compound	case	method	remark	result
MoCl5_ads + BH2_ads → MoCl4_ads + BH2Cl_ads over Mo(321)	-	r2SCAN+rVV10//rev-vdW-DF2	this method puts whole depositions too far uphill	reaction energy (each species adsorbed separately) 0.41 eV
reaction CpH* → (Cp)* + H* on Al/Ni-terminated NiAl(110) precovered with 6.4 Al(CH3) per nm²	lateral cell area: 0.94 nm²	optB88-vdW//rev-vdW-DF2	not checked against measurements	reaction energy (each species adsorbed separately) 1.31 eV
PSG with a cation fraction P/(P + Si) of 1/9 (model Si32P4O74)	reaction Si-O + HBr → Si-Br + H-O of one molecule with one Si-O bond, one bond selected for low E_product, r = 1.63 Å, θ(Si–O–Si) = 137°, nearest neighbors of attacked Si: 4 O, of leaving O: 2 Si	PBE0-D3(BJ) on r2SCAN+rVV10 geometries	the same calculation in r2SCAN+rVV10 missed its lab check on reaction energies; the glass is a bond-switching model	reaction energy (from the free gas and the empty glass, negative if favourable) -0.22 eV
amorphous SiO2 with 4.1 OH/nm²	reaction [C2H3O2]* + WCl5 → Cl* + [C2H3O2]WCl4 at a full inhibitor layer of acetic acid (bound by AcOH + OH* → C2H3O2* + H2O; 3.4 per nm²), slab cell with a surface area of 1.45 nm²	HSE06-D3(BJ)//r2SCAN+rVV10	not checked against measurements; one patch of a glass that a learned potential made; the slab has a lower form	reaction energy (from the separated reactants to the adsorbed products) -1.04 eV; reaction energy (from the separated reactants to the separated products) -0.11 eV
bond scission of adsorbed CCHCH2CHC that gives CCHCHCHC* and H* on iridium (111)	-	RPBE//rev-vdW-DF2	not checked against measurements	reaction energy (each species adsorbed separately) 0.14 eV
clean (111) facet of Cu	reaction [C4H9S]* + MoCl5 → Cl* + [C4H9S]MoCl4 at a full inhibitor layer of butanethiol (bound by BuSH → C4H9S* + ½ H2; 6.1 per nm²), slab cell with a surface area of 1.48 nm²	r2SCAN+rVV10	not checked against measurements; the separated products may be too high	reaction energy (from the separated reactants to the separated products) 0.32 eV
bare W(110)	reaction Mo(CO)6 → Mo(CO)5* + CO*, 1.13 nm² cell	RPBE//r2SCAN+rVV10	not checked against measurements	reaction energy (from the separated reactants to the adsorbed products, with the surface annealed) -2.95 eV
the reaction SiI3CH2CHCH2* → SiI2CH2CHCH2* + I* on Si-terminated CoSi2(111)	-	optB88-vdW//rev-vdW-DF2	not checked against measurements	reaction energy (each species adsorbed separately) -1.35 eV
Ta(CH3OH)(NH)(ads) → Ta(NH)(ads) + CH3OH(ads) on ε-TaN(10-11) (N termination)	-	rev-vdW-DF2	this method puts whole depositions too far uphill	reaction energy (each species adsorbed separately) -0.15 eV
amorphous Al2O3 with 7.2 OH/nm²	reaction O-[C3H9Si]* + Ru(EtCp)2 → O-Ru(EtCp)* + [C3H9Si]EtCp (Ru(EtCp)2 = bis(ethylcyclopentadienyl)ruthenium) at a full inhibitor layer of (dimethylamino)trimethylsilane (bound by SiMe3(NMe2) + H* → SiC3H9* + C2H7N; 2.7 per nm²), slab cell with a surface area of 1.11 nm²	optB88-vdW//r2SCAN+rVV10	not checked against measurements; one patch of a glass that a learned potential made; the slab has a lower form	reaction energy (from the separated reactants to the adsorbed products) 2.86 eV; reaction energy (from the separated reactants to the separated products) 3.49 eV
bond scission of adsorbed CH2C(O)CHC(C)O that gives CH2C(O)CHCC* and O* on ruthenium (10-11)	-	rev-vdW-DF2	not checked against measurements	reaction energy (each species adsorbed separately) -0.74 eV
AlH(N(CH3)3)* → Al(N(CH3)3)* + H* on the Al/Rh-terminated RhAl(110) surface	-	optB88-vdW//rev-vdW-DF2	this method puts whole depositions too far uphill	reaction energy (each species adsorbed separately) -0.20 eV
the reaction C2H2* → 2 CH* on Rh(111) precovered with 4.0 N per nm²	1.01 nm² cell	rev-vdW-DF2	not checked against measurements	reaction energy (each species adsorbed separately) -0.14 eV
dissociation step *cyclo[C(CH2CH3)(SiH3)CHCHCHCH] → *EtC5H4 + *SiH3 on Ni2Si(100) (δ phase, Ni-terminated, axes b < a < c)	-	optB88-vdW//rev-vdW-DF2	not checked against measurements	reaction energy (each species adsorbed separately) -0.55 eV
amorphous HfO2 with 6.7 OH/nm²	reaction O-H* + Ru(EtCp)2 → O-Ru(EtCp)* + EtCpH (Ru(EtCp)2 = bis(ethylcyclopentadienyl)ruthenium) at a full inhibitor layer of acetylacetone (enol) (bound by Hacac + OH* → C5H7O2* + H2O; 3.3 per nm²), less one molecule per cell,, slab cell with a surface area of 1.19 nm²	r2SCAN+rVV10	not checked against measurements; one patch of a glass that a learned potential made; the separated products may be too high	reaction energy (from the separated reactants to the separated products) 1.21 eV
scission of HN(CH3)2* into CH3NHCH2* and H* on Si-terminated MnP-type RhSi(011) (cell axes ordered b < a < c)	-	RPBE//rev-vdW-DF2	not checked against measurements	reaction energy (each species adsorbed separately) 0.68 eV
otherwise unpassivated Si(001)-(2×1) with Ge in the topmost layer	reaction PH2* → PH* + H* (decomposition of an adsorbed fragment; the group's H moves to a surface Ge atom that is two bonds from its site, and its P atom bonds to a surface Ge atom that is two bonds from its site) at the two atoms of one dimer (Ge-PH2 and Ge-H), lateral cell area of 2.36 nm²	HSE06-D3(BJ)//r2SCAN+rVV10	not checked against measurements; a state with two lone dangling bonds may have a lower, spin-polarized form	reaction energy 0.48 eV
Si(100)-(2×1), with one H on each dimer atom	reaction TiI4 → TiI3* + I* (opening one of the surface's Si-Si bonds), 1.18 nm² cell	optB88-vdW//r2SCAN+rVV10	not checked against measurements	reaction energy (from the separated reactants to the adsorbed products) 0.33 eV
TiF4* + Al* → TiF3* + AlF* on Al-terminated Al3Ti(110)	-	RPBE//rev-vdW-DF2	this method puts whole depositions too far uphill	reaction energy (each species adsorbed separately) 0.37 eV
Co(0001) with 1.2×10¹⁴ Br/cm² on its terrace	etch step *Co + *Br → CoBr(g) (the Co is an adatom, and takes Br from the terrace), A = 0.84 nm² per surface cell	r2SCAN+rVV10	not checked against measurements; the product is barely a minimum	reaction energy (to the adsorbed products, before desorption) 0.12 eV
reaction SiCl3N(CH3)2* → SiCl2N(CH3)2* + Cl* on Si-terminated ZrSi2(021) (axes c < a < b)	-	r2SCAN+rVV10//rev-vdW-DF2	not checked against measurements	reaction energy (each species adsorbed separately) -1.51 eV
amorphous SiO2 (OH/Si = 1/6, modeled as Si36O75H6)	reaction Si-O + HCl → Si-Cl + H-O of one molecule with one Si-O bond, for one representative 1.64 Å Si–O bond, attacked Si coordinated by 4 O, leaving O by 2 Si, Si–O–Si angle 132°	r2SCAN+rVV10	this method missed its lab check on reaction energies; the glass is a bond-switching model; includes a lasting rearrangement of the glass	reaction energy (from the free gas and the empty glass, negative if favourable) 0.50 eV
the reaction SiHCH2CHCH2* → CH2CHCH2* + SiH* on Co/Si-terminated CoSi(100)	-	optB88-vdW//rev-vdW-DF2	not checked against measurements	reaction energy (each species adsorbed separately) 0.29 eV
reaction CH3O* → HCHO* + H* on Ru/Si-terminated CsCl-type RuSi(110)	-	RPBE//rev-vdW-DF2	not checked against measurements	reaction energy (each species adsorbed separately) 0.76 eV
bare (100) face of TiN	reaction SiMe3(NHSiMe3) → C6H18NSi2* + H* (by C-H scission, with the H going to the surface's N; SiMe3(NHSiMe3) = hexamethyldisilazane), slab cell with a surface area of 1.16 nm²	optB88-vdW//r2SCAN+rVV10	not checked against measurements	reaction energy (from the separated reactants to the adsorbed products) -0.05 eV
non-crystalline Si3N4 with 4.3 surface NH2 and 4.3 surface NH per square nanometer	reaction N-H* + ZrCp(NMe2)3 → N-Zr(C5H5)(NMe2)2* + HNMe2 (ZrCp(NMe2)3 = (cyclopentadienyl)tris(dimethylamido)zirconium), slab cell with a surface area of 1.16 nm²	rev-vdW-DF2//r2SCAN+rVV10	not checked against measurements; its edge-sharing tetrahedra may be unusually reactive; one patch of a glass that a learned potential made; the slab has a lower form	reaction energy (from the separated reactants to the adsorbed products) -0.87 eV; reaction energy (from the separated reactants to the separated products) -0.72 eV; desorption energy of the gaseous product 0.16 eV
splitting of chemisorbed CH2N into adsorbed CH2 and a nitrogen adatom on Si-terminated Mo5Si3(110)	-	rev-vdW-DF2	not checked against measurements	reaction energy (each species adsorbed separately) -0.12 eV
the reaction Mo(N(CH3)2)3* → Mo(N(CH3)2)2* + N(CH3)2* on Si-terminated Mo3Si(110)	-	RPBE//rev-vdW-DF2	this method puts whole depositions too far uphill	reaction energy (each species adsorbed separately) -0.39 eV
the reaction MoBr* → Mo* + Br* on Si-terminated tetragonal MoSi2(112)	-	RPBE//rev-vdW-DF2	this method puts whole depositions too far uphill	reaction energy (each species adsorbed separately) 0.68 eV
dissociation of adsorbed CH3C(O)CHC(CH2)O to adsorbed CH3C(O)CHCCH2 and O on Sc/Si-terminated ScSi(010) (unit cell with c < a < b)	-	rev-vdW-DF2	not checked against measurements; the program warned about an electronic state	reaction energy (each species adsorbed separately) -0.09 eV
the reaction MoO2(NH)Cl* → MoO2NCl* + H* on Mo/N-terminated β-Mo2N(001)	-	r2SCAN+rVV10//rev-vdW-DF2	this method puts whole depositions too far uphill; the program warned about an electronic state	reaction energy (each species adsorbed separately) 0.34 eV
WOCl2(ads) → WCl2(ads) + O(ads) on Si-terminated tetragonal WSi2(112)	-	optB88-vdW//rev-vdW-DF2	this method puts whole depositions too far uphill; the surface itself rearranges	reaction energy (each species adsorbed separately) -0.60 eV